Simulation summary

r2SCAN predicts that Sn$_5$Be$_8$Se$_{10}$Cl$_{16}$ in P$\bar{1}$ has an electronic permittivity by r2SCAN of 3.96.
r2SCAN predicts that the (11-20) surface of Ta10Ge6Si in P-31m has a work function of 4.58 eV.
r2SCAN predicts that SnRb$_2$P$_2$ in Ibam has a density of 3.41 g/cm³, an energy above competing phases of 8 meV/atom and a cohesive energy of 2.79 eV/atom.
r2SCAN gives Zn$_2$Li$_5$N$_3$ in R$\bar{3}$m a volume of 9.9 Å³/atom.